First-principles data

Calculations on a complex of B on a lattice site and a Cr interstitial defect in c-Si (charge 0, spin 5/2, about C3v symmetry, nucleus: Cr with 1 B at 2.25 Å and 9 Si at 2.47 to 2.79 Å, part of the defect and with the most spin) with DFT-HSE06 yield a ∫(ρ↑ − ρ↓) dV over the atom's Voronoi cell of 3.848 electrons, a spin-up minus spin-down s occupation in the atom's PAW sphere of 0.032 electrons, a p-orbital spin population in the atom's PAW sphere of 0.040 electrons and a d-projected spin magnetization within the atom's PAW sphere of 3.623 electrons.